rock-salt MgO with 2 Nb for Mg and 6 Li for Mg in 16 formula units, lowest arrangement found, stress-free, space group Fmmm, pseudocubic axes a ≤ b ≤ c, single domain at 0 K and fixed strain by GGA-PBEsol (remark: the same calculation in r2SCAN+rVV10 missed its lab check; r2SCAN+rVV10 misses the rise in permittivity seen in real (Be,Mg)O films) -> lowest principal value of the static dielectric constant κ 14.7, second-largest eigenvalue of the total (electronic + ionic) dielectric tensor 15.6, largest principal static dielectric constant 17.1
8-formula-unit perovskite CaTiO<sub>3</sub> supercell with 1 K for Ca and 1 Ta for Ti, single-domain crystal at 0 K modeled by one zero-stress SQS, strain held fixed, space group P1, pseudocubic lattice constants a ≤ b ≤ c by r²SCAN+rVV10 with PBEsol's Born charges and ε∞ (remark: this method missed its lab check; the perovskite cell's tilts and polarity may come from its cation order; the cell is polar, so this may be a frozen ferroelectric's response; r2SCAN+rVV10 overestimates undoped CaTiO3's permittivity) -> lowest principal value of the static dielectric constant κ 89.3, second-largest eigenvalue of the total (electronic + ionic) dielectric tensor 202, largest principal static dielectric constant 239
(Sr, Ta) co-doped rutile TiO<sub>2</sub> with 1 Sr and 2 Ta on Ti sites in 16 formula units, energetically most favorable arrangement found, no external stress, P1 space group, axes of the rutile parent cell with a ≤ b, single-domain fixed-cell response at 0 K by LDA (remark: the same calculation in r2SCAN+rVV10 missed its lab check; the rutile cell can't hold a distortion that may lower it; the cell is polar, so this may be a frozen ferroelectric's response; undoped rutile TiO2 comes out much too soft) -> lowest principal value of the static dielectric constant κ 111, second-largest eigenvalue of the total (electronic + ionic) dielectric tensor 225, largest principal static dielectric constant 250
(Be, W) co-doped rutile TiO<sub>2</sub> with 1 Be and 1 W on Ti sites in 16 formula units, energetically most favorable arrangement found, no external stress, P1 space group, axes of the rutile parent cell with a ≤ b, single-domain fixed-cell response at 0 K by LDA (remark: the same calculation in r2SCAN+rVV10 missed its lab check; the rutile cell is partly reconstructed; the rutile cell can't hold a distortion that may lower it; the cell is polar, so this may be a frozen ferroelectric's response; undoped rutile TiO2 comes out much too soft) -> lowest principal value of the static dielectric constant κ 84.3, second-largest eigenvalue of the total (electronic + ionic) dielectric tensor 104, largest principal static dielectric constant 143
Ruddlesden-Popper Sr5Hf4O13, stress-free, space group Cmc21, the ideal Ruddlesden-Popper cell's axes a ≤ b, single domain at 0 K and fixed strain by GGA-PBEsol (remark: not checked against measurements) -> lowest principal value of the static dielectric constant κ 21.9, second-largest eigenvalue of the total (electronic + ionic) dielectric tensor 25.9, largest principal static dielectric constant 31.8
Ruddlesden-Popper Sr<sub>4</sub>Ti<sub>3</sub>O<sub>10</sub> supercell (2 f.u.) containing 1 La and 1 Na on the Sr sublattice, lowest-energy configuration located, stress-free, space-group symmetry P1, ideal Ruddlesden-Popper axes with a ≤ b, clamped single domain at 0 K by GGA-PBEsol (remark: the same calculation in r2SCAN+rVV10 missed its lab check; the Ruddlesden-Popper cell can't hold tilts that may lower it; the cell is polar, so this may be a frozen ferroelectric's response) -> lowest principal value of the static dielectric constant κ 27.8, second-largest eigenvalue of the total (electronic + ionic) dielectric tensor 135, largest principal static dielectric constant 160
perovskite (BaTiO<sub>3</sub>)_8 containing 1 Ba-site Sr and 1 Ti-site Zr, 1 SQS cell, unstressed, sp. gr. R3m, a<sub>pc</sub> ≤ b<sub>pc</sub> ≤ c<sub>pc</sub>, monodomain, 0 K, const. strain by GGA-PBEsol (remark: the same calculation in r2SCAN+rVV10 missed its lab check; the cell is polar, so this may be a frozen ferroelectric's response) -> lowest principal value of the static dielectric constant κ 34.6, second-largest eigenvalue of the total (electronic + ionic) dielectric tensor 54.6, largest principal static dielectric constant 54.6
perovskite SrTiO3 with 6 Ba for Sr and 6 Hf for Ti in 8 formula units, one quasi-random cell, stress-free, space group Cm, pseudocubic axes a ≤ b ≤ c, single domain at 0 K and fixed strain by r²SCAN+rVV10 with PBEsol's Born charges and ε∞ (remark: this method missed its lab check; the cell is polar, so this may be a frozen ferroelectric's response; omits the quantum motion that keeps real SrTiO3 non-polar) -> lowest principal value of the static dielectric constant κ 34.4, second-largest eigenvalue of the total (electronic + ionic) dielectric tensor 56.0, largest principal static dielectric constant 59.5
SrHfO<sub>3</sub> (perovskite, 8 f.u. cell, 1 Ge in place of Hf), P-1 symmetry, cell clamped at its zero-stress size and shape, pseudocubic a ≤ b ≤ c, single domain, T = 0 K by GGA-PBEsol (remark: the same calculation in r2SCAN+rVV10 missed its lab check; functionals give different space groups) -> lowest principal value of the static dielectric constant κ 28.2, second-largest eigenvalue of the total (electronic + ionic) dielectric tensor 28.4, largest principal static dielectric constant 42.1
perovskite BaTiO<sub>3</sub> with 1 In_Ti and 1 Nb_Ti substitutions in 8 formula units, clamped single-domain crystal at 0 K, lowest-energy atomic arrangement found, optimized at zero stress, space group Cm, referred to pseudocubic axes a ≤ b ≤ c by GGA-PBEsol (remark: the same calculation in r2SCAN+rVV10 missed its lab check; the cell is polar, so this may be a frozen ferroelectric's response) -> lowest principal value of the static dielectric constant κ 28.4, second-largest eigenvalue of the total (electronic + ionic) dielectric tensor 64.0, largest principal static dielectric constant 80.3